At the r2SCAN+rVV10 level, isolated Sr atom on defective free-standing ML GaSe (one V_Se, upper face) (deposited from above, final relaxed position, 63 atoms in the periodic sheet) shows a highest filled level relative to the vacuum (on the atom's side) of -4.33 eV and a lowest empty level relative to the vacuum (on the atom's side) of -2.87 eV.
According to HSE06+rVV10 on r2SCAN+rVV10 geometries, 1T-HfSe2 monolayer, free-standing, with adjacent upper-face and lower-face Se vacancies at minimum separation and one Pb atom (adsorbed state, 46-atom supercell of the sheet) (remark: the spin state depends on the k-mesh) has a highest filled level relative to the vacuum (on the atom's side) of -4.86 eV and a lowest empty level relative to the vacuum (on the atom's side) of -4.56 eV.
At the r2SCAN+rVV10 level, one Sr atom on free-standing monolayer 1H-MoS2 with a 21.8° tilt boundary of pentagons and heptagons, with Mo-Mo bonds (where it lands, in a periodic sheet of 120 atoms) (remark: the cell has a second, opposite boundary) shows a highest filled level relative to the vacuum (on the atom's side) of -4.86 eV and a lowest empty level relative to the vacuum (on the atom's side) of -4.63 eV.
At the HSE06+rVV10 on r2SCAN+rVV10 geometries level, Cs adatom on free-standing h-BN monolayer with one 90°-rotated bond (Stone-Wales defect) (deposited from above, final relaxed position, 72 atoms in the periodic sheet) (remark: the atom heals the defect) shows a highest filled level relative to the vacuum (on the atom's side) of -2.35 eV and a lowest empty level relative to the vacuum (on the atom's side) of -1.77 eV.